Calculated properties

Q: What does DFT (r2SCAN) give for BaAl4As2O12 (I4/m)?
A: The maximum polar-mode LO frequency ω_LO is 869 cm-1.

Task: estimate the r2SCAN and HSE06 result for La₃NiAlS₇ (#173).
Answer: maximum thickness-shear electromechanical coupling coefficient k² 19.7 %, maximum effective transverse piezoelectric stress constant of a clamped thin film 1.38 C/m² and maximum energy harvesting figure of merit 9.4 GPa

Q: What does r2SCAN + spin-orbit coupling give for valence-band holes in Ruddlesden–Popper Sr₃Ti₂O₇?
A: The 900 K Seebeck coefficient when doped to 1e+18 carriers per cubic centimeter is 854 uV/K, the 900 K Seebeck coefficient when doped to 1e+19 carriers per cubic centimeter is 656 uV/K, the 900 K Seebeck coefficient when doped to 1e+20 carriers per cubic centimeter is 459 uV/K and the 900 K Seebeck coefficient when doped to 1e+21 carriers per cubic centimeter is 268 uV/K.

Task: estimate the DFT (r2SCAN) result for CaAg₆F₈ (#148).
Answer: Fröhlich polaron constant α of conduction electrons 3.58, electron polaron binding energy E_p 106 meV, electron-polaron mass m_pol 1.2 m_e, dimensionless Fröhlich hole–phonon coupling constant 21.4 and average LO phonon energy 28 meV

Task: estimate the r2SCAN+rVV10 result for Zn2GeTe4 (I-42m).
Answer: isochoric specific heat capacity (298 K) 0.235 J/(g K)

Q: What does DFT (r2SCAN) give for KNaNdNbO₅ (#129) (evaluated at temperature T = 300 K)?
A: The heat-carrier mean free path (median) is 30 nm, the v_median of heat-carrying phonons is 2.6 km/s and the median τ of heat-carrying phonons is 8.6 ps.

Task: estimate the HSE06 + spin-orbit coupling result for conduction-band electrons in CaZrV₂O₈ (#119).
Answer: 300 K Seebeck coefficient when doped to 1e+18 carriers per cubic centimeter -485 uV/K, 300 K Seebeck coefficient when doped to 1e+19 carriers per cubic centimeter -290 uV/K, 300 K Seebeck coefficient when doped to 1e+20 carriers per cubic centimeter -118 uV/K and 300 K Seebeck coefficient when doped to 1e+21 carriers per cubic centimeter -30 uV/K

Task: estimate the DFT (r2SCAN) result for La2Rh3Sn5 (Ibam).
Answer: averaged La self-IFC 80 N/m, averaged Rh self-IFC 131 N/m and averaged Sn self-IFC 135 N/m

Q: What does r2SCAN+U give for Zn₂Fe₃RhO₈ (#166)?
A: The root-mean-square displacement of Zn along one axis at 298 K is 0.074 angstrom, the root-mean-square displacement of Fe along one axis at 298 K is 0.069 angstrom, the root-mean-square displacement of Rh along one axis at 298 K is 0.055 angstrom and the root-mean-square displacement of O along one axis at 298 K is 0.071 angstrom.

Task: estimate the DFT (r2SCAN) result for ZnMnInS₄ (#74) (evaluated at temperature T = 600 K) (remark: metallic, and in good metals electrons carry most of the heat; the lattice part leaves out scattering by electrons, so may be too high).
Answer: lattice thermal conductivity κ_L in the a direction 2.5 W/m·K, lattice thermal conductivity κ_l in the b direction 2.4 W/m·K and κ_L,c 2.3 W/m·K

Task: estimate the DFT (r2SCAN) result for CaP₂N₄ (#9) (remark: without LO-TO splitting).
Answer: maximum zone-center phonon frequency (no LO-TO splitting) 1232 cm-1

Task: estimate the r2SCAN+rVV10 result for RaFe₂Se₄ (#87) (evaluated at temperature T = 600 K).
Answer: heat-carrier mean free path (median) 2.2 nm, v_median of heat-carrying phonons 1.6 km/s and median τ of heat-carrying phonons 1.4 ps